DFT-PBEsol run on Ti6Ta2Mo in P-3, No. 147 finished: lattice constant a = 7.840 angstrom, length of lattice vector c = 2.809 angstrom, theoretical density = 8.273 g/cm^3, average nearest-neighbor distance = 2.660 angstrom, closest atom–atom distance = 2.644 angstrom